Calculated properties

## AuHg₃O₂ (Pmma, #51)
PBE+D3 results
remark: doubtful: it includes the strain energy of another functional's geometry
ΔEf: -0.13 eV per atom

## PbCdTe₂ (Pmn2₁, #31)
PET-MAD-S 1.6 (machine-learned potential) results
ΔEf: -0.45 eV per atom

## ZnSiN₂ (zinc silicon nitride) (P3m1, #156)
PBE+D3 results
remark: doubtful: it includes the strain energy of another functional's geometry
ΔEf: -0.66 eV per atom

## LaGe₂TaO₆ (P4/mmm, #123)
PBE results
remark: doubtful: it includes the strain energy of another functional's geometry
ΔEf: -1.59 eV per atom